Formula; Space group; Case; Theory; Remark; Result
Mn2(SO4)3; No. 148; at a temperature of 300 K; r²SCAN+U; -; "four-phonon scattering as a percentage of all scattering of heat-carrying phonons 10; coherences' conductivity κC as a percentage of total lattice thermal conductivity 17"
V2RuRh; Amm2; -; r²SCAN with spin–orbit coupling; -; magnetocrystalline energy 0.035 meV per magnetic atom
aluminate sodalite Cd4Al6O12S; -; at a temperature of 300 K; DFT (r2SCAN); -; "phonon frequency at 50% of cumulative κ_lat (grain size 100 nm) 62 cm^-1; phonon frequency at 90% of cumulative κ_lat (grain size 100 nm) 293 cm^-1"
cubic PbSe(110) deposited on cubic LaAlO3(110); -; -; r²SCAN+rVV10 with HSE06 band edges; this method missed its lab check; conduction band lineup (film measured from the substrate) -2.12 eV
CrFe14Ir; Cmmm; -; r²SCAN with spin–orbit coupling; -; "MAE per unit volume 0.14 MJ/m³; magnetocrystalline energy 0.011 meV per magnetic atom; magnetic anisotropy field HK 0.16 T; κ (magnetic hardness) 0.20; theoretical maximum energy product 254 kJ/m³"
ScVTe2O8; No. 14; Sb incorporated on the Te sublattice, 4e site (0.21, 0.66, 0.07); DD-RSH-CAM; -; "(-/+) CTL above the VBM 1.99 eV; (-/+) CTL below the CBM 3.12 eV"
TiPtGa; P63/mmc; -; DFT (r2SCAN); -; lowest plasmon frequency 15.47 eV
DyCuSn intermetallic; No. 186; neutral Sn vacancy, in the tin-rich limit; DFT (r2SCAN); ends as Cu on Sn's site beside a vacancy of Cu; net magnetic moment change without the 4f contribution 0.0 μB
tantalum nickel telluride (TaNiTe5); No. 63; -; r²SCAN with spin–orbit coupling; The undoped crystal's own electrons and holes change the coefficient by 10 μV/K or more up to 10²¹ per cm³ at 300 K, up to 10²¹ at 600 K and up to 10²¹ at 900 K, and the second set's often at heavier doping and lower temperature too. Those values, of which some even have their sign reversed, hang on the overlap, and on giving electrons and holes the same relaxation time. r2SCAN can close a real gap. HSE06 gives these bands no gap; "undoped Seebeck coefficient at room temperature -2 μV/K; undoped Seebeck coefficient at 600 K -4 μV/K; undoped Seebeck coefficient at 900 K -5 μV/K"
Ba3BN3; No. 123; -; HSE06 with spin–orbit coupling; -; intrinsic σ/τ at 600 K 1.6e-05 ×10¹⁸ per Ω m s
BaZn2(PO4)2; P21/c; Al on Zn's site, site 4e at 0.09 0.68 0.06, in the growth that favours it most; r²SCAN with HSE06 band edges; -; formation energy (EF = Eg/2) -0.46 eV
MgCdO2; R3m; interstitial Cd, in the growth that favours it most; r²SCAN with HSE06 band edges; further charges may be stable; formation energy (EF = Eg/2) 0.11 eV
Hf2AgAu intermetallic; No. 99; 197Au Mössbauer spectroscopy; DFT (r2SCAN); -; "quadrupolar splitting for Au -1.98 mm/s; electric field gradient Vzz at Au -18.7 ×10²¹ V/m²; EFG asymmetry parameter η at the Au site 0.00"
Cu2CdSiTeSe3; No. 8; -; DFT (r2SCAN); -; "rms vibrational amplitude of Se in the a direction at 298 K 0.104 angstrom; rms vibrational amplitude of Se in the b direction at 298 K 0.103 angstrom; r.m.s. amplitude of thermal vibration of Se along the c-axis at T = 298 K 0.100 angstrom"
Mg7Pt2Au2; Imm2; -; DFT (r2SCAN); -; "electric field gradient Vzz at Pt -6.58 ×10²¹ V/m²; EFG asymmetry parameter η at the Pt site 0.41"
anatase TiO2; I41/amd; interstitial O, in the growth that favours it most; r²SCAN with HSE06 band edges; further charges may be stable; "defect formation energy ΔHD,q (q = +3, EF = EV) -0.84 eV; defect formation energy ΔHD,q (q = +2, EF = EV) 0.29 eV"
chromium cobalt arsenide (Cr3CoAs4); No. 10; -; r²SCAN with spin–orbit coupling; -; local orbital moment on Co with [−0.52 0 1] as the spin quantisation axis 0.041 μB
lanthanum gallium germanide (La5GaGe2); No. 140; -; DFT (r2SCAN); -; "La 5d PDOS at EF (states/eV/La atom) 0.92; La 4f PDOS at EF (states/eV/La atom) 0.077; Ga 4s PDOS at EF (states/eV/Ga atom) 0.011; Ga 4p PDOS at EF (states/eV/Ga atom) 0.30; Ge 4s PDOS at EF (states/eV/Ge atom) 0.017; Ge 4p PDOS at EF (states/eV/Ge atom) 0.13"
ScMgTi intermetallic; No. 129; -; DFT (r2SCAN); The state that began with all its spins parallel has moments of quite other sizes, and lies 52 meV per spin above this order in r2SCAN, which is far less than in the model. So its spins don't follow the model, and none of these values can be relied on; Weiss constant θ -453 K
BaBi(PO4)2; P-3; -; DFT (r2SCAN); -; valence-band hole effective mass within the ab plane 18 m₀
TaCoIrPt intermetallic; No. 47; -; r²SCAN with spin–orbit coupling; -; "MAE per unit volume 3.09 MJ/m³; magnetocrystalline energy 1.1 meV per magnetic atom"
strontium plutonium iridium oxide (SrPuIrO6); No. 163; 193Ir Mössbauer spectroscopy; DFT (r2SCAN); -; "quadrupolar splitting for Ir 3.66 mm/s; electric field gradient Vzz at Ir 22.2 ×10²¹ V/m²; EFG asymmetry parameter η at the Ir site 0.64"
PtSi on AlGaSb2(001); -; -; DFT (r2SCAN); -; interface energy 0.37 J/m^2
Tl2BiSbTe4; No. 10; 121Sb Mössbauer spectroscopy; r²SCAN+rVV10; -; "Sb quadrupole coupling constant 0.36 mm/s; electric field gradient Vzz at Sb -0.82 ×10²¹ V/m²; EFG asymmetry parameter η at the Sb site 0.82"
Fe5Pd intermetallic; No. 65; -; r²SCAN with spin–orbit coupling; -; orbital moment μL of Pd for spins parallel to the c axis 0.045 μB
C11H8Br2; P21; -; r²SCAN+rVV10 shifted to the HSE06 gap; -; Abbe coefficient 8.1
ludlockite PbFe4As10O22; -; -; r²SCAN with spin–orbit coupling; -; "MAE per unit volume 0.12 MJ/m³; magnetocrystalline energy 0.099 meV per magnetic atom"
barium magnesium oxide (BaMgO2); No. 63; Li incorporated on the Mg sublattice, at the chemical potential limit most favorable to the defect; r²SCAN with HSE06 band edges; further charges may be stable; formation energy (EF = Eg/2) -0.54 eV
tetragonal CuAlSe2(110)/cubic Si(110); -; -; r²SCAN+rVV10; -; interface dipole Δ -0.32 eV
BSeF; No. 156; -; r²SCAN+rVV10; -; "per-axis rms displacement of B atoms from equilibrium at 298 K 0.110 angstrom; per-axis rms displacement of Se atoms from equilibrium at 298 K 0.107 angstrom; per-axis rms displacement of F atoms from equilibrium at 298 K 0.153 angstrom"
KBe2B3O7; No. 15; at a temperature of 600 K; DFT (r2SCAN); -; "lattice component of thermal conductivity (κl) 2.8 W/m-K; isotope-pure lattice thermal conductivity (LTC) 2.9 W/m-K; κ_lat (grain size 100 nm) 2.6 W/m-K; lattice component of thermal diffusivity 0.90 mm²/s; heat-capacity-weighted anharmonic linewidth (% of frequency) 3.3"
BaAuIn5 intermetallic; No. 123; -; DFT (r2SCAN); -; "electric field gradient Vzz at Au 0.11 ×10²¹ V/m²; EFG asymmetry parameter η at the Au site 0.00; size of the Au NMR quadrupolar coupling CQ 1.42 MHz; highest zero-field quadrupole resonance frequency of the Au nuclei 0.711 MHz"